Computed values

With HSE06 hybrid DFT, we obtain for LaAuOS (Cmme) a calculated lowest direct band-gap energy E_dir of 1.707 eV.
With GW (G₀W₀@HSE06), we obtain for SrInSnH (P3m1, no. 156) a calculated lowest direct band-gap energy E_dir of 1.303 eV.
With HSE06 hybrid DFT, we obtain for MgCdHg₂S₄ (P3m1, no. 156) a calculated lowest direct band-gap energy E_dir of 1.318 eV.
Calculations on CaInGaTe₂S₂ (P1, no. 1) with HSE06 hybrid DFT yield a calculated lowest direct band-gap energy E_dir of 2.914 eV.